Calculated properties

monoclinic zirconia [No. 14], Fe substituting for Zr, charge +1, spin 5/2, about C1 symmetry, nucleus: Zr with 7 O at 2.04 to 2.29 Å, 3.15 Å from the atom with the most spin | HSE06 (remark: hardly checked against measurements for such a metal; the isotropic part is numerically unsure by about 3 MHz; the isotropic part lacks core polarization) | isotropic ⁹¹Zr hyperfine coupling a -2.71 MHz